| Formula | Symmetry | Method | Formation enthalpy [eV per atom] |
|---|---|---|---|
| hexagonal Pt$_2$HfSn | P6$_3$/mmc | r²SCAN | -0.88 |
| MgFe6Ge6 | P6/mmm | r²SCAN | -0.06 |
| tetragonal CsNa$_2$Pb$_2$Cl$_7$ | I4/mmm | GGA-PBEsol | -1.53 |
| ScOsGa2 | P4/mmm | r²SCAN | -0.30 |
| Na6O(SO4)S | F-43m | r²SCAN | -1.60 |
| CaCuScS3 | P21/m | HSEsol | -1.78 |
| rhombohedral NaCaPd$_6$Ge | R3m | r²SCAN | -0.47 |
| BaCu(CO3)F2 | P63/m | r2SCAN+rVV10 | -2.36 |